Simulation summary

Task: estimate the rev-vdW-DF2//r2SCAN+rVV10 result for the etch step (*Si)SiHCl2 + HF(g) → *SiH + SiHCl2F(g) (HF breaking the last Si-Si back bond) on slab of Si(111) whose top-layer atoms are each capped with one H (1.15 nm² surface cell) (remark: not checked against measurements).
Answer: pre-reaction adsorption energy (negative = favorable) -0.21 eV, E(separated products) − E(separated reactants) -0.93 eV, reaction energy from separated reactants to adsorbed products -1.15 eV and desorption energy of the gas-phase product 0.21 eV

Task: estimate the ωB97M-V//r2SCAN+rVV10 with a CCSD(T) cluster correction result for the reaction O-H* + AlMe3 → O-AlMe2* + CH4 (first ligand exchange) on α-cristobalite SiO2(101) with 4.9 single silanols per nm² (1.63 nm² cell) (remark: not checked against measurements).
Answer: adsorption energy prior to reaction, negative for binding -1.07 eV, energy of reaction between isolated reactants and isolated products -2.50 eV, reaction energy from separated reactants to adsorbed products, before desorption -2.66 eV and product desorption energy 0.17 eV

Q: What does HSE06-D3(BJ)//r2SCAN+rVV10 give for the reaction O-H* + HfI4 → O-HfI3* + HI (first ligand exchange) on hydroxylated α-Al2O3(0001), with 15.3 bridging OH per nm² (1.37 nm² cell) (remark: not checked against measurements; a more strongly bound state lies off this path)?
A: The adsorption energy prior to reaction, negative for binding is -2.89 eV.

Task: estimate the r2SCAN+rVV10 result for the etch step (*N)3SiF + CHF3(g) → (*N)2SiF2 + *N(CHF2) (CHF3 breaking the Si-N back bond) on a-Si3N4 with coverages of 4.3 nm⁻² for F and 4.3 nm⁻² for NH (Si site, starting coordination 1 F (1.58 Å) + 3 N (1.73, 1.77, 1.80 Å), rupture of the 1.73 Å bond, lateral cell area 1.16 nm²) (remark: not checked against measurements; one patch of a glass that a learned potential made; one site of one small amorphous model; the surface is metastable, as it has a lower form).
Answer: pre-reaction adsorption energy (negative = favorable) -0.34 eV and relative energy of the product at the best site found (separated reactants as zero) -1.04 eV

Q: What does ωB97M-V//r2SCAN+rVV10 give for the etch step *HfCl + HCl(g) → *HfCl-Cl + H (on 1 O) (HCl splitting its H-Cl bond; once the site has reacted with 1 HCl) on m-HfO2(-111), clean surface (1.31 nm² surface cell) (remark: not checked against measurements)?
A: The pre-reaction adsorption energy, negative for a bound state is -0.66 eV.

Q: What does ωB97M-V//r2SCAN+rVV10 give for the ligand transfer F* + BCl3 → Cl* + BFCl2, which hands Cl to the added Hf atom (originally bonded to 6 F) on HfF4(100) with a single extra HfF4 formula unit (1.52 nm² surface cell) (remark: not checked against measurements)?
A: The pre-reaction adsorption energy, negative for a bound state is -0.94 eV, the E_rxn, isolated reactants to isolated products is -0.36 eV, the reaction energy from the separated reactants to the adsorbed products, before desorption is -0.68 eV and the E_des of the gaseous product is 0.32 eV.

Task: estimate the r2SCAN+rVV10 result for the etch step *TiF2 + HCl(g) → *TiF2-Cl + H (on 1 O) (HCl splitting its H-Cl bond) on fluorinated rutile TiO2(110), with 5.2 terminal F and 5.2 bridging F per nm² (at a site where one Ti atom starts bonded to O at 1.86, O at 1.90, O at 1.90, O at 2.02, F at 1.97, F at 1.97 Å, 1.15 nm² cell) (remark: not checked against measurements; sensitive to the slab's thickness; the surface is metastable, as it has a lower form).
Answer: pre-reaction adsorption energy, negative for a bound state -0.22 eV

Q: What does HSE06-D3(BJ)//r2SCAN+rVV10 with a ωB97M-V cluster correction give for the reaction O-H* + WF6 → O-WF5* + HF (first ligand exchange) on mixed OH- and H-terminated Ge(100)-(2×1), one of each on every dimer, OH all on one side of the dimer row (1.28 nm² surface cell) (remark: not checked against measurements)?
A: The adsorption energy prior to reaction, negative for binding is -0.93 eV, the energy of reaction between isolated reactants and isolated products is -0.82 eV, the reaction energy from separated reactants to adsorbed products, before desorption is -1.38 eV and the product desorption energy is 0.56 eV.

Task: estimate the RPBE//r2SCAN+rVV10 result for the reaction HfCl4 → HfCl3* + Cl* (dissociative adsorption) on O(2×1)/W(110) (θ = 0.50 ML, threefold hollow) (1.13 nm² surface cell) (remark: not checked against measurements).
Answer: adsorption energy prior to reaction, negative for binding 0.08 eV, reaction energy ΔE, separated reactants → product 0.16 eV and energy change from the separated reactants to the product, at the best site located -0.17 eV

Q: What does rev-vdW-DF2//r2SCAN+rVV10 give for the reaction GeH4(g) + H* → GeH3* + H2(g) (exchange with a surface group; the molecule's Ge atom gives one of its own H atoms to the leaving group, and takes the surface's) at a surface Si atom on H-covered Si0.75Ge0.25(001)-2×1, coherently strained to Si (−1.0% in-plane strain) (2.36 nm² surface cell) (remark: not checked against measurements; one random arrangement of the alloy)?
A: The adsorption energy prior to reaction, negative for binding is -0.19 eV.

Task: estimate the HSE06-D3(BJ)//r2SCAN+rVV10 result for the etch step CHF3(g) → CHF2 (on 1 Mg and 1 O) + F (on 1 Mg) (CHF3 breaking its C-F bond) on bare MgO(100) (1.41 nm² cell) (remark: not checked against measurements).
Answer: pre-reaction adsorption energy (negative = favorable) -0.33 eV and ΔE (separated reactants → product) -0.18 eV

Q: What does HSE06-D3(BJ)//r2SCAN+rVV10 with a ωB97M-V cluster correction give for the reaction O-H* + MoO2Cl2 → O-MoO2Cl* + HCl (first ligand exchange) on 4H-SiC(0001), with one OH on each top Si atom (0.98 nm² surface cell) (remark: not checked against measurements; on the hexagonally stacked one of this polytype's two terraces)?
A: The adsorption energy prior to reaction, negative for binding is -0.50 eV, the energy of reaction between isolated reactants and isolated products is -0.55 eV, the reaction energy from separated reactants to adsorbed products, before desorption is -0.87 eV and the product desorption energy is 0.32 eV.